Au2Si3Bi [Pmma] by DFT-r2SCAN -> ρ_calc 8.80 g/cc, energy relative to competing phases 56 meV/atom, E_coh per atom 3.81 eV per atom, Fermi-level density of states 0.22 per eV per atom